Simulation summary

tetragonal MnNi2Ir [P4/mmm, No. 123] | DFT-r2SCAN | free-carrier plasma frequency: 5.37 eV | rms electron group velocity at EF: 3.88 ×10⁵ m/s | interconnect figure of merit ρλ: 7.48 ×10⁻¹⁶ Ω m² | min. plasma freq.: 5.17 eV | Drude plasma energy (maximum over directions): 5.75 eV | product of resistivity and electron mean free path along the most favourable axis: 6.59 ×10⁻¹⁶ Ω m²
monoclinic TaNb5Te12 [C2/m, No. 12] | r²SCAN+rVV10 | free-carrier plasma frequency: 3.24 eV | rms electron group velocity at EF: 4.49 ×10⁵ m/s | interconnect figure of merit ρλ: 22.0 ×10⁻¹⁶ Ω m² | min. plasma freq.: 0.79 eV | Drude plasma energy (maximum over directions): 3.95 eV | product of resistivity and electron mean free path along the most favourable axis: 15.1 ×10⁻¹⁶ Ω m²
Pt3CuSi5 [C2/c] | DFT-r2SCAN | free-carrier plasma frequency: 4.62 eV | rms electron group velocity at EF: 6.97 ×10⁵ m/s | interconnect figure of merit ρλ: 17.4 ×10⁻¹⁶ Ω m² | min. plasma freq.: 4.36 eV | Drude plasma energy (maximum over directions): 4.88 eV | product of resistivity and electron mean free path along the most favourable axis: 16.4 ×10⁻¹⁶ Ω m²
tetragonal YFePdGe2 [I-4m2, No. 119] | DFT-r2SCAN | free-carrier plasma frequency: 1.93 eV | rms electron group velocity at EF: 2.55 ×10⁵ m/s | interconnect figure of merit ρλ: 34.7 ×10⁻¹⁶ Ω m² | min. plasma freq.: 1.93 eV | Drude plasma energy (maximum over directions): 1.94 eV | product of resistivity and electron mean free path along the most favourable axis: 33.9 ×10⁻¹⁶ Ω m²
tetragonal Au2Bi [I4/mmm, No. 139] | DFT-r2SCAN | free-carrier plasma frequency: 6.81 eV | rms electron group velocity at EF: 10.7 ×10⁵ m/s | interconnect figure of merit ρλ: 11.8 ×10⁻¹⁶ Ω m² | min. plasma freq.: 6.67 eV | Drude plasma energy (maximum over directions): 6.89 eV | product of resistivity and electron mean free path along the most favourable axis: 11.5 ×10⁻¹⁶ Ω m²
monoclinic Ni5Pd2Pt5 [C2/m, No. 12] | DFT-r2SCAN | free-carrier plasma frequency: 4.95 eV | rms electron group velocity at EF: 3.41 ×10⁵ m/s | interconnect figure of merit ρλ: 8.88 ×10⁻¹⁶ Ω m² | min. plasma freq.: 4.61 eV | Drude plasma energy (maximum over directions): 5.18 eV | product of resistivity and electron mean free path along the most favourable axis: 8.39 ×10⁻¹⁶ Ω m²
monoclinic HfNb8 [C2/m, No. 12] | DFT-r2SCAN | free-carrier plasma frequency: 5.55 eV | rms electron group velocity at EF: 4.01 ×10⁵ m/s | interconnect figure of merit ρλ: 6.87 ×10⁻¹⁶ Ω m² | min. plasma freq.: 4.74 eV | Drude plasma energy (maximum over directions): 6.70 eV | product of resistivity and electron mean free path along the most favourable axis: 4.65 ×10⁻¹⁶ Ω m²
tetragonal SrFeNiP2 [I-4m2, No. 119] | DFT-r2SCAN | free-carrier plasma frequency: 2.81 eV | rms electron group velocity at EF: 3.71 ×10⁵ m/s | interconnect figure of merit ρλ: 23.5 ×10⁻¹⁶ Ω m² | min. plasma freq.: 1.75 eV | Drude plasma energy (maximum over directions): 3.22 eV | product of resistivity and electron mean free path along the most favourable axis: 18.0 ×10⁻¹⁶ Ω m²
orthorhombic InGa5 [Immm, No. 71] | DFT-r2SCAN | free-carrier plasma frequency: 7.31 eV | rms electron group velocity at EF: 11.3 ×10⁵ m/s | interconnect figure of merit ρλ: 11.1 ×10⁻¹⁶ Ω m² | min. plasma freq.: 6.46 eV | Drude plasma energy (maximum over directions): 7.77 eV | product of resistivity and electron mean free path along the most favourable axis: 10.0 ×10⁻¹⁶ Ω m²
hexagonal SrPd3In3 [P63/m, No. 176] | DFT-r2SCAN | free-carrier plasma frequency: 3.66 eV | rms electron group velocity at EF: 6.84 ×10⁵ m/s | interconnect figure of merit ρλ: 26.7 ×10⁻¹⁶ Ω m² | min. plasma freq.: 2.39 eV | Drude plasma energy (maximum over directions): 5.37 eV | product of resistivity and electron mean free path along the most favourable axis: 13.5 ×10⁻¹⁶ Ω m²
monoclinic Ir4Si5 [P21/m, No. 11] | DFT-r2SCAN | free-carrier plasma frequency: 3.53 eV | rms electron group velocity at EF: 7.10 ×10⁵ m/s | interconnect figure of merit ρλ: 29.1 ×10⁻¹⁶ Ω m² | min. plasma freq.: 2.10 eV | Drude plasma energy (maximum over directions): 5.06 eV | product of resistivity and electron mean free path along the most favourable axis: 14.6 ×10⁻¹⁶ Ω m²
NiCu4Zn4 [I4/mmm] | DFT-r2SCAN | free-carrier plasma frequency: 7.58 eV | rms electron group velocity at EF: 8.88 ×10⁵ m/s | interconnect figure of merit ρλ: 7.94 ×10⁻¹⁶ Ω m² | min. plasma freq.: 7.31 eV | Drude plasma energy (maximum over directions): 7.72 eV | product of resistivity and electron mean free path along the most favourable axis: 7.83 ×10⁻¹⁶ Ω m²
Ba4CeRh3O12 [C2/m] | DFT-r2SCAN | free-carrier plasma frequency: 0.87 eV | rms electron group velocity at EF: 1.22 ×10⁵ m/s | interconnect figure of merit ρλ: 84.7 ×10⁻¹⁶ Ω m² | min. plasma freq.: 0.72 eV | Drude plasma energy (maximum over directions): 1.08 eV | product of resistivity and electron mean free path along the most favourable axis: 58.8 ×10⁻¹⁶ Ω m²
hexagonal ErNiIn [P-62m, No. 189] | DFT-r2SCAN | free-carrier plasma frequency: 3.75 eV | rms electron group velocity at EF: 3.47 ×10⁵ m/s | interconnect figure of merit ρλ: 14.5 ×10⁻¹⁶ Ω m² | min. plasma freq.: 3.00 eV | Drude plasma energy (maximum over directions): 4.92 eV | product of resistivity and electron mean free path along the most favourable axis: 8.86 ×10⁻¹⁶ Ω m²
BaAuAl6 [P4/mmm] | DFT-r2SCAN | free-carrier plasma frequency: 4.25 eV | rms electron group velocity at EF: 7.82 ×10⁵ m/s | interconnect figure of merit ρλ: 23.0 ×10⁻¹⁶ Ω m² | min. plasma freq.: 3.29 eV | Drude plasma energy (maximum over directions): 4.65 eV | product of resistivity and electron mean free path along the most favourable axis: 20.0 ×10⁻¹⁶ Ω m²
monoclinic Y6Rh2N [P21/c, No. 14] | DFT-r2SCAN | free-carrier plasma frequency: 1.88 eV | rms electron group velocity at EF: 2.00 ×10⁵ m/s | interconnect figure of merit ρλ: 30.3 ×10⁻¹⁶ Ω m² | min. plasma freq.: 1.67 eV | Drude plasma energy (maximum over directions): 2.00 eV | product of resistivity and electron mean free path along the most favourable axis: 28.6 ×10⁻¹⁶ Ω m²